Calculated properties

## cubic LiMn2O4 (lithium manganese oxide) (P4_332)
r2SCAN+U results
modulus of elasticity in shear: 68 GPa
tensile modulus: 172 GPa
measured: LiMn2O4 (Fd-3m): Young's modulus 86.67 GPa (polycrystal, commercial cathode particles)

## Gd3Ga5O12 garnet
r2SCAN results
modulus of elasticity in shear: 87 GPa
tensile modulus: 223 GPa
measured: shear modulus 88.3 GPa (garnet, 298 K, Hill average of single-crystal stiffnesses), Young's modulus 222 GPa (garnet)

## rhombohedral SiB2O5 (R32)
r2SCAN+rVV10 results
modulus of elasticity in shear: 18 GPa
tensile modulus: 43 GPa

## monoclinic CsSrFe3O6 (P2_1)
r2SCAN+U results
modulus of elasticity in shear: 24 GPa
tensile modulus: 63 GPa

## triclinic Co2Sn13 (P-1)
r2SCAN results
modulus of elasticity in shear: 24 GPa
tensile modulus: 62 GPa

## triclinic Fe3O3(OH)3·H2O (P1)
r2SCAN+U+rVV10 results
modulus of elasticity in shear: 62 GPa
tensile modulus: 157 GPa

## rhombohedral Mn2Fe2Co (R-3m)
r2SCAN results
modulus of elasticity in shear: 58 GPa
tensile modulus: 153 GPa

## tetragonal CdIn2SiAs4 (I-42m)
r2SCAN+rVV10 results
modulus of elasticity in shear: 31 GPa
tensile modulus: 80 GPa

## hexagonal Nb2Fe3Ru (P6_3/mmc)
r2SCAN results
modulus of elasticity in shear: 69 GPa
tensile modulus: 184 GPa

## triclinic Bi2B9S9 (P-1)
r2SCAN+rVV10 results
modulus of elasticity in shear: 28 GPa
tensile modulus: 69 GPa

## orthorhombic MgTa2O4 (Pnnm)
r2SCAN results
modulus of elasticity in shear: 131 GPa
tensile modulus: 320 GPa

## orthorhombic HfNb3S2 (Pmma)
r2SCAN results
modulus of elasticity in shear: 45.8 GPa
tensile modulus: 113 GPa